| crystal | space group | system | theory | remark | result |
|---|---|---|---|---|---|
| RbBe₄As₃ | #123 | neutral rubidium monovacancy (V_{Rb}), 32-atom cell | r2SCAN | - | avg. 1NN radial relaxation around the defect (+ outward, − inward) -0.007 Å; displacement d_max of the most displaced host atom 0.032 Å |
| scandium chromite | #62 | neutral oxygen monovacancy (V_{O}) (site 2 of 2), 40-atom cell | r2SCAN | not the ground state | avg. 1NN radial relaxation around the defect (+ outward, − inward) -0.016 Å; displacement d_max of the most displaced host atom 0.115 Å |
| V3Pd2 | I4/mmm | neutral V vacancy (13-fold site), 25-atom cell | r2SCAN | - | avg. 1NN radial relaxation around the defect (+ outward, − inward) -0.029 Å; displacement d_max of the most displaced host atom 0.138 Å |
| Nb2Se3Te | P-6m2 | neutral Te vacancy, 36-atom cell | r2SCAN+D3(BJ) | - | avg. 1NN radial relaxation around the defect (+ outward, − inward) 0.581 Å; displacement d_max of the most displaced host atom 1.848 Å |
| ordered TiPtS₁.₅Se₂.₅ | #6 | neutral sulfur monovacancy (V_{S}) (site 2 of 3), 24-atom cell | r2SCAN+D3(BJ) | - | avg. 1NN radial relaxation around the defect (+ outward, − inward) 0.049 Å; displacement d_max of the most displaced host atom 0.085 Å |
| YIrInGa₄ | #123 | neutral iridium monovacancy (V_{Ir}), 28-atom cell | r2SCAN | - | avg. 1NN radial relaxation around the defect (+ outward, − inward) -0.103 Å; displacement d_max of the most displaced host atom 0.105 Å |
| ZrCoZn₄ | #51 | neutral zinc-on-cobalt antisite (Zn_{Co}), 24-atom cell | r2SCAN | - | avg. 1NN radial relaxation around the defect (+ outward, − inward) 0.073 Å; displacement d_max of the most displaced host atom 0.200 Å |
| PbGe2Br6 | R-3m | neutral Ge-on-Pb antisite, 36-atom cell | r2SCAN+rVV10 | - | avg. 1NN radial relaxation around the defect (+ outward, − inward) -0.186 Å |
| AuAg₁₂Sn₃ | #38 | neutral tin-on-silver antisite (Sn_{Ag}) (site 1 of 7), 32-atom cell | r2SCAN | - | avg. 1NN radial relaxation around the defect (+ outward, − inward) 0.056 Å; displacement d_max of the most displaced host atom 0.092 Å |
| TiRuIrSn | #119 | neutral ruthenium-on-titanium antisite (Ru_{Ti}), 32-atom cell | r2SCAN | - | avg. 1NN radial relaxation around the defect (+ outward, − inward) -0.020 Å; displacement d_max of the most displaced host atom 0.171 Å |
| Hf₃Ta₂NbC₆ | #164 | neutral hafnium monovacancy (V_{Hf}) (site 1 of 2), 36-atom cell | r2SCAN | - | avg. 1NN radial relaxation around the defect (+ outward, − inward) 0.078 Å; displacement d_max of the most displaced host atom 0.078 Å |
| ZrPdAs | #157 | neutral palladium-on-zirconium antisite (Pd_{Zr}), 27-atom cell | r2SCAN | - | avg. 1NN radial relaxation around the defect (+ outward, − inward) 0.010 Å; displacement d_max of the most displaced host atom 0.072 Å |
| LaYBi₂ | #166 | neutral yttrium-on-lanthanum antisite (Y_{La}), 28-atom cell | r2SCAN | - | avg. 1NN radial relaxation around the defect (+ outward, − inward) -0.071 Å; displacement d_max of the most displaced host atom 0.073 Å |
| Sn2Ge2Si3 | Cm | neutral Sn vacancy (next to 3 Ge and 1 Sn), 42-atom cell | r2SCAN | - | avg. 1NN radial relaxation around the defect (+ outward, − inward) -0.565 Å; displacement d_max of the most displaced host atom 0.616 Å |
| Hf4Zr2C3N3 | Pmm2 | neutral N vacancy (site 2 of 3), 24-atom cell | r2SCAN | - | avg. 1NN radial relaxation around the defect (+ outward, − inward) 0.072 Å; displacement d_max of the most displaced host atom 0.123 Å |
| Nb₂Se₉ | #15 | neutral selenium monovacancy (V_{Se}) (site 2 of 5), 44-atom cell | r2SCAN+D3(BJ) | - | avg. 1NN radial relaxation around the defect (+ outward, − inward) -0.102 Å; displacement d_max of the most displaced host atom 0.611 Å |
| Sr₃AlO | #221 | neutral oxygen monovacancy (V_{O}), 40-atom cell | r2SCAN | - | avg. 1NN radial relaxation around the defect (+ outward, − inward) 0.134 Å; displacement d_max of the most displaced host atom 0.134 Å |
| Mg2TiPd9 | P4/mmm | neutral Ti-on-Pd antisite (site 1 of 4), 48-atom cell | r2SCAN | - | avg. 1NN radial relaxation around the defect (+ outward, − inward) -0.002 Å; displacement d_max of the most displaced host atom 0.172 Å |
| Zr₄BN₂ | #11 | neutral nitrogen monovacancy (V_{N}), 28-atom cell | r2SCAN | - | avg. 1NN radial relaxation around the defect (+ outward, − inward) 0.062 Å; displacement d_max of the most displaced host atom 0.084 Å |
| ordered Hg₀.₂₅Zn₀.₇₅S₀.₇₅Se₀.₂₅ | #160 | neutral mercury-on-sulfur antisite (Hg_{S}) (site 3 of 3), 32-atom cell | HSE06 | - | avg. 1NN radial relaxation around the defect (+ outward, − inward) 0.177 Å; displacement d_max of the most displaced host atom 0.537 Å |
| SrCr₂As₂ | #139 | neutral arsenic monovacancy (V_{As}), 25-atom cell | PBEsol | not the ground state; doubtful | avg. 1NN radial relaxation around the defect (+ outward, − inward) -0.270 Å; displacement d_max of the most displaced host atom 0.540 Å |
| HfTa₄Nb₂C₇ | #12 | neutral tantalum monovacancy (V_{Ta}) (site 2 of 2), 28-atom cell | r2SCAN | - | avg. 1NN radial relaxation around the defect (+ outward, − inward) 0.076 Å; displacement d_max of the most displaced host atom 0.150 Å |
| MgRuAs | Pnma | neutral Mg-on-Ru antisite, 24-atom cell | r2SCAN | - | avg. 1NN radial relaxation around the defect (+ outward, − inward) 0.102 Å; displacement d_max of the most displaced host atom 0.196 Å |
| ordered Cd₀.₅Zn₀.₅Sn₃O₄ | #6 | neutral tin monovacancy (V_{Sn}) (site 2 of 6), 32-atom cell | r2SCAN+D3(BJ) | - | avg. 1NN radial relaxation around the defect (+ outward, − inward) 0.135 Å; displacement d_max of the most displaced host atom 0.617 Å |